| Formula | Symmetry | Theory | Remark | Result |
|---|---|---|---|---|
| Mn2FeIn | F-43m | DFT (PBEsol) | not the ground state | second-order elastic constant C12 158.9 GPa; second-order elastic constant C44 64.44 GPa; largest single-site spin moment (m_max) 2.964 μ_B; Poisson's ratio (Voigt–Reuss–Hill average) 0.439 |
| PtNi3Al4 | Cmmm | r²SCAN-L | - | ΔEf -0.72 eV per atom |